We ran r2SCAN+rVV10 on K2Pb3Br8 (C2/m) and found that its electron effective mass mn* (density of states) is 0.61 m0, its conduction-band effective DOS at 300 K is 1.2e+19 cm⁻³, its CB1–CB2 separation is 0.69 eV, its hole eff. mass is 2.7 m0, its hole DOS mass mdh is 4.1 m0 and its effective density of states at the valence band edge at 300 K is 2.1e+20 cm⁻³.

We ran r2SCAN+rVV10 on C20H20N4 (P-1) and found that its electron effective mass mn* (density of states) is 5.2 m0, its conduction-band effective DOS at 300 K is 3e+20 cm⁻³, its CB1–CB2 separation is 0.07 eV, its hole eff. mass is 17 m0, its hole DOS mass mdh is 12 m0 and its effective density of states at the valence band edge at 300 K is 1.1e+21 cm⁻³.

When Na6ZnF8 (Fm-3m) is calculated with DFT (r2SCAN), the electron effective mass mn* (density of states) is 0.58 m0, the conduction-band effective DOS at 300 K is 1.1e+19 cm⁻³, the CB1–CB2 separation is 4.28 eV, the hole eff. mass is 12 m0, the hole DOS mass mdh is 25 m0 and the effective density of states at the valence band edge at 300 K is 3.1e+21 cm⁻³.

We ran DFT (r2SCAN) on KAgY2F8 (Pmmm) and found that its electron effective mass mn* (density of states) is 0.75 m0, its conduction-band effective DOS at 300 K is 1.6e+19 cm⁻³, its CB1–CB2 separation is 1.77 eV, its hole eff. mass is 12 m0, its hole DOS mass mdh is 21 m0 and its effective density of states at the valence band edge at 300 K is 2.4e+21 cm⁻³.

We ran r2SCAN+U on FeAu2InO6 (C2/c) and found that its electron effective mass mn* (density of states) is 3.3 m0, its conduction-band effective DOS at 300 K is 1.5e+20 cm⁻³, its ΔE to next CB (same spin) is 0.19 eV, its hole eff. mass is 2.0 m0, its hole DOS mass mdh is 3.5 m0 and its effective density of states at the valence band edge at 300 K is 1.6e+20 cm⁻³.

We ran r2SCAN+rVV10 on CsLiThSe3 (Cmcm) and found that its electron effective mass mn* (density of states) is 1.3 m0, its conduction-band effective DOS at 300 K is 3.7e+19 cm⁻³, its CB1–CB2 separation is 0.15 eV, its hole eff. mass is 1.7 m0, its hole DOS mass mdh is 2.6 m0 and its effective density of states at the valence band edge at 300 K is 1e+20 cm⁻³.

When C13H18BrNO2S (P-1) is calculated with r2SCAN+rVV10, the electron effective mass mn* (density of states) is 4.5 m0, the conduction-band effective DOS at 300 K is 2.4e+20 cm⁻³, the CB1–CB2 separation is 0.05 eV, the hole eff. mass is 18 m0, the hole DOS mass mdh is 9.4 m0 and the effective density of states at the valence band edge at 300 K is 7.3e+20 cm⁻³.

When AgCu2ThCl8 (P-1) is calculated with r2SCAN+rVV10, the electron effective mass mn* (density of states) is 9.0 m0, the conduction-band effective DOS at 300 K is 6.7e+20 cm⁻³, the ΔE to next CB (same spin) is 2.84 eV, the hole eff. mass is 18 m0, the hole DOS mass mdh is 8.2 m0 and the effective density of states at the valence band edge at 300 K is 5.9e+20 cm⁻³.

When MgNiGe2O6 (C2/c) is calculated with r2SCAN+U, the electron effective mass mn* (density of states) is 0.37 m0, the conduction-band effective DOS at 300 K is 5.7e+18 cm⁻³, the ΔE to next CB (same spin) is 1.14 eV, the hole eff. mass is 4.4 m0, the hole DOS mass mdh is 4.7 m0 and the effective density of states at the valence band edge at 300 K is 2.5e+20 cm⁻³.

We ran r2SCAN+U on Cu2Fe3Nb(PO4)6 (P1) and found that its electron effective mass mn* (density of states) is 9.7 m0, its conduction-band effective DOS at 300 K is 7.6e+20 cm⁻³, its ΔE to next CB (same spin) is 1.65 eV, its ΔE from CBM to opposite-spin CBM is 0.40 eV, its hole eff. mass is 10 m0 and its hole DOS mass mdh is 5.2 m0.

When Pb6MoO6(BO3)2 (Cmcm) is calculated with r2SCAN+rVV10, the electron effective mass mn* (density of states) is 0.83 m0, the conduction-band effective DOS at 300 K is 1.9e+19 cm⁻³, the CB1–CB2 separation is 0.27 eV, the hole eff. mass is 1.0 m0, the hole DOS mass mdh is 1.2 m0 and the effective density of states at the valence band edge at 300 K is 3.1e+19 cm⁻³.

We ran r2SCAN+U on NiScAlO4 (Imma) and found that its electron effective mass mn* (density of states) is 3.1 m0, its conduction-band effective DOS at 300 K is 1.4e+20 cm⁻³, its ΔE to next CB (same spin) is 0.00 eV, its hole eff. mass is 1.9 m0, its hole DOS mass mdh is 4.2 m0 and its effective density of states at the valence band edge at 300 K is 2.2e+20 cm⁻³.

When RbHoP4O12 (P21/c) is calculated with DFT (r2SCAN), the electron effective mass mn* (density of states) is 0.53 m0, the conduction-band effective DOS at 300 K is 9.6e+18 cm⁻³, the CB1–CB2 separation is 0.80 eV, the hole eff. mass is 34 m0, the hole DOS mass mdh is 19 m0 and the effective density of states at the valence band edge at 300 K is 2.1e+21 cm⁻³.

We ran r2SCAN+U+rVV10 on CdCoBr4 (C2221) and found that its electron effective mass mn* (density of states) is 8.2 m0, its conduction-band effective DOS at 300 K is 5.8e+20 cm⁻³, its ΔE to next CB (same spin) is 0.02 eV, its hole eff. mass is 5.0 m0, its hole DOS mass mdh is 7.0 m0 and its effective density of states at the valence band edge at 300 K is 4.6e+20 cm⁻³.

When Ag3AuSe2 (R32) is calculated with DFT (r2SCAN), the electron effective mass mn* (density of states) is 0.29 m0, the conduction-band effective DOS at 300 K is 4e+18 cm⁻³, the CB1–CB2 separation is 1.11 eV, the hole eff. mass is 0.93 m0, the hole DOS mass mdh is 1.7 m0 and the effective density of states at the valence band edge at 300 K is 5.8e+19 cm⁻³.

When HoYCBr2 (P3m1) is calculated with r2SCAN+rVV10, the electron effective mass mn* (density of states) is 1.6 m0, the conduction-band effective DOS at 300 K is 5e+19 cm⁻³, the CB1–CB2 separation is 3.33 eV, the hole eff. mass is 1.9 m0, the hole DOS mass mdh is 5.2 m0 and the effective density of states at the valence band edge at 300 K is 3e+20 cm⁻³.

When PbGa12O19 (P63/mmc) is calculated with DFT (r2SCAN), the electron effective mass mn* (density of states) is 0.40 m0, the conduction-band effective DOS at 300 K is 6.3e+18 cm⁻³, the CB1–CB2 separation is 0.02 eV, the hole eff. mass is 4.4 m0, the hole DOS mass mdh is 5.6 m0 and the effective density of states at the valence band edge at 300 K is 3.3e+20 cm⁻³.

When lead iodate (Pbcn) is calculated with r2SCAN+rVV10, the electron effective mass mn* (density of states) is 0.62 m0, the conduction-band effective DOS at 300 K is 1.2e+19 cm⁻³, the CB1–CB2 separation is 0.03 eV, the hole eff. mass is 2.5 m0, the hole DOS mass mdh is 4.9 m0 and the effective density of states at the valence band edge at 300 K is 2.7e+20 cm⁻³.

We ran r2SCAN+rVV10 on C19H19FeN (P21) and found that its electron effective mass mn* (density of states) is 5.9 m0, its conduction-band effective DOS at 300 K is 3.6e+20 cm⁻³, its CB1–CB2 separation is 0.01 eV, its hole DOS mass mdh is 14 m0, its effective density of states at the valence band edge at 300 K is 1.4e+21 cm⁻³ and its valence-band separation Ev1 − Ev2 is 0.00 eV.

When KCdClF2 (P4/mmm) is calculated with DFT (r2SCAN), the electron effective mass mn* (density of states) is 0.41 m0, the conduction-band effective DOS at 300 K is 6.6e+18 cm⁻³, the CB1–CB2 separation is 3.65 eV, the hole eff. mass is 1.0 m0, the hole DOS mass mdh is 4.1 m0 and the effective density of states at the valence band edge at 300 K is 2.1e+20 cm⁻³.

When BaBe2(AsO4)2 (P-3m1) is calculated with DFT (r2SCAN), the electron effective mass mn* (density of states) is 0.54 m0, the conduction-band effective DOS at 300 K is 9.8e+18 cm⁻³, the CB1–CB2 separation is 1.00 eV, the hole eff. mass is 1.8 m0, the hole DOS mass mdh is 3.4 m0 and the effective density of states at the valence band edge at 300 K is 1.6e+20 cm⁻³.

When Cs2SrSnCl6 (Fm-3m) is calculated with r2SCAN+rVV10, the electron effective mass mn* (density of states) is 1.8 m0, the conduction-band effective DOS at 300 K is 5.9e+19 cm⁻³, the CB1–CB2 separation is 0.33 eV, the hole eff. mass is 0.97 m0, the hole DOS mass mdh is 2.3 m0 and the effective density of states at the valence band edge at 300 K is 8.6e+19 cm⁻³.

We ran DFT (r2SCAN) on In2SnS4 (Cmcm) and found that its electron effective mass mn* (density of states) is 0.49 m0, its conduction-band effective DOS at 300 K is 8.5e+18 cm⁻³, its CB1–CB2 separation is 1.09 eV, its hole eff. mass is 0.44 m0, its hole DOS mass mdh is 0.91 m0 and its effective density of states at the valence band edge at 300 K is 2.2e+19 cm⁻³.

We ran r2SCAN+U on CsMnPuF6 (P312) and found that its electron effective mass mn* (density of states) is 24 m0, its conduction-band effective DOS at 300 K is 2.9e+21 cm⁻³, its ΔE to next CB (same spin) is 0.12 eV, its ΔE from CBM to opposite-spin CBM is 0.70 eV, its hole DOS mass mdh is 29 m0 and its effective density of states at the valence band edge at 300 K is 3.9e+21 cm⁻³.